Computed values

r2SCAN run on cation-ordered rock-salt Li3NbO4, P(O) (next to 5 Li and 1 Nb), 1 in every 16 substituted finished: net spin magnetic moment per cell = 1 μB, highest spin magnetic moment among all atomic sites = 0.469 μB
PBEsol run on ST12 Ge, Re(Ge) (site 1 of 2), 1 in every 48 substituted (remark: doubtful: the moment doesn't fit the electron count, so bands are partly filled on this k-mesh) finished: net spin magnetic moment per cell = 0.756 μB, highest spin magnetic moment among all atomic sites = 0.460 μB
r2SCAN run on chalcopyrite MgGeP2, Ag(Mg), dopant: Ag, 10% finished: net spin magnetic moment per cell = 0.926 μB, highest spin magnetic moment among all atomic sites = 0.122 μB
r2SCAN run on strontium vanadium nitride Sr2VN3 in C2/c, Sn(V), 1 in every 4 substituted finished: net spin magnetic moment per cell = 1 μB, highest spin magnetic moment among all atomic sites = 0.257 μB
BLYP run on intermetallic MnPd6Ni in P4/mmm, Cu(Ni), 1 in every 4 substituted (remark: doubtful) finished: net spin magnetic moment per cell = 22.67 μB
PBEsol run on fergusonite LuTaO4 in C2/c, Cr(Lu), 1 in every 4 substituted finished: net spin magnetic moment per cell = 3 μB, highest spin magnetic moment among all atomic sites = 2.488 μB
PBEsol run on beta-Si3N4, Li(Si), 1 in every 18 substituted (remark: doubtful: the moment doesn't fit the electron count, so bands are partly filled on this k-mesh) finished: net spin magnetic moment per cell = 1.672 μB, highest spin magnetic moment among all atomic sites = 0.432 μB
LDA run on Ga4Al4PAs7 in R3, Sn substituting for Al (site 2 of 2), 1 in 8 (remark: doubtful) finished: net spin magnetic moment per cell = 0.001 μB, highest spin magnetic moment among all atomic sites = 0.000 μB